Si(111), with one H on each top Si atom, etch step (*Si)Si(OH)3 + HF(g) → *SiH + SiF(OH)3(g) (HF breaking the last Si-Si back bond), 1.15 nm² cell
functional: transition-state theory on HSE06-D3(BJ)//r2SCAN+rVV10
remark: r2SCAN+rVV10 missed its lab check on barriers
log10 reaction rate (s⁻¹ per free site, from gas, 1 Torr, 25 °C): -18.1
log10 reaction rate (s⁻¹ per free site, from gas, 1 Torr, 250 °C): -9.5
log10 reaction rate (s⁻¹ per free site, from gas, 1 Torr, 600 °C): -4.9
log10 of the rate constant in s⁻¹ for reaction from the adsorbed state at 25 °C: -15.8
log10 of the rate constant in s⁻¹ for reaction from the adsorbed state at 250 °C: -3.8
log10 of the rate constant in s⁻¹ for reaction from the adsorbed state at 600 °C: 2.5

gas-phase dissociative ionization e⁻ + Hf(NH2)(NMe2)2 → Hf(NMe2)2 + NH2⁺ + 2 e⁻
functional: ωB97M-V//ωB97X-D3(BJ)
remark: not checked against measurements
Eth (thermochemical, 0 K): 15.32 eV

bare Ru(0001), reaction Hf(NEtMe)4 → Hf(NEtMe)3* + NEtMe* (Hf(NEtMe)4 = tetrakis(ethylmethylamido)hafnium) at a full inhibitor layer of bis(dimethylamino)dimethylsilane (bound by SiMe2(NMe2)2 → SiC6H17N2* + ½ H2; 1.9 per nm²), less one molecule per cell,, 1.57 nm² cell
functional: rev-vdW-DF2//r2SCAN+rVV10
remark: not checked against measurements
ΔE_rxn (separated reactants → adsorbed products): -0.35 eV

dissociation of adsorbed BF into adsorbed B and F on Mo(110)
functional: RPBE//rev-vdW-DF2
remark: not checked against measurements
ΔrE for separately adsorbed species: 0.55 eV

underdense amorphous InGaZnO₄ of density 4.75 g/cm³, O atom (bonded to 1 In, 1 Ga and 1 Zn at 1.80 to 2.06 Å), defect-free, quenched sample 4
functional: DFT (r2SCAN)
remark: such values missed their lab check; a learned potential made the glass
¹⁷O quadrupole coupling constant (C_Q): 4.28 MHz
ηQ: 0.61

peroxide center from intrinsic hole trapping in amorphous In₂O₃ (q = +2), on atoms within a few Å of an O site at the top of the valence band, originally bonded to In at 2.06 Å, In at 2.12 Å, In at 2.35 Å
functional: DD-PBE0
remark: a learned potential made the glass; not checked against measurements, and a related check on crystals missed; one site in one model
Ec − ε(2+/0): 1.02 eV
ε(2+/0) − Ev: 1.58 eV

α-cristobalite SiO2(101) with 4.9 Cl per nm², etch step (*O)3SiCl + HF(g) + H2O(g) → (*O)3SiF + HCl(g) + H2O(g) (HF replacing Cl, with H2O as the proton's relay), 1.63 nm² cell
functional: HSE06-D3(BJ)//r2SCAN+rVV10 with a ωB97M-V cluster correction
remark: not checked against measurements
E_coads (both molecules before reaction, negative when bound): -0.71 eV
ΔE (separated reactants → separated products): -0.48 eV
reaction energy from separated reactants to adsorbed products: -1.02 eV
ΔE for desorbing both volatile reaction products: 0.53 eV

second transition state in the aqueous cleavage of the Si-N bond of SiH2(NH2)-NHSiH3 (a cluster model of hydrogen-rich nitride or polysilazane) by HF with H3O⁺, 3 further explicit waters, etchant at 1 mol/L, its parts already together, associative path; at this point: 4 H transfers
functional: ωB97M-V/SMD//B3LYP-D4
Si-N WBO (bond to leaving group): 0.64
central Si atomic charge (IAO): 1.25 e
IAO atomic charge on the departing N atom: -1.01 e

bare NiAl(110), Si atom (bonded to 2 Cl, and to 2 Ni of the surface) of intact adsorbed SiCl2, coverage 1.08 per nm²
functional: r2SCAN ΔSCF on r2SCAN+rVV10 geometries
remark: not checked against measurements
Si 2p3/2 binding energy shift relative to Si bonded to 2 Cl in gas-phase SiCl₂, with the work function of the adsorbate-free surface added: -3.89 eV
initial-state contribution to ΔCEBE(Si 2p3/2) w.r.t. Si bonded to 2 Cl in an isolated SiCl₂ molecule, with the work function φ of the adsorbate-free slab added: 0.01 eV
screening contribution to the Si 2p3/2 binding energy shift with respect to Si bound to 2 Cl in gaseous SiCl₂, with the work function of the adsorbate-free surface added: -3.90 eV

half-Heusler MgAuSn (F-43m), (110) top surface, current in that plane and perpendicular to [1-10], single crystal with fully diffuse surfaces
functional: r2SCAN + a Boltzmann size-effect model
remark: not checked against measurements; its bulk resistivity comes from a calculation that missed its lab check
295 K resistivity of a 5 nm-thick film: 16.6 μΩ·cm
295 K resistivity of a 10 nm-thick film: 12.4 μΩ·cm
295 K resistivity of a 20 nm-thick film: 9.97 μΩ·cm

elementary step SiCl₃N(CH₃)₂* → SiCl₂N(CH₃)₂* + Cl* on Si-terminated MoSi₂(101̄1) (hexagonal phase)
functional: rev-vdW-DF2
remark: not checked against measurements
ΔrE for separately adsorbed species: -1.21 eV

amorphous Al2O3 with 7.2 OH per nm², reaction OH* + ethanedithiol → C2H5S2* + H2O (ethanedithiol = 1,2-ethanedithiol), 1.11 nm² cell
functional: rev-vdW-DF2//r2SCAN+rVV10
remark: r2SCAN+rVV10 missed its lab check on barriers; one patch of a glass that a learned potential made; the slab has a lower form
Ea from the adsorbed state: 0.53 eV
ΔE‡ relative to the separated reactants: -0.46 eV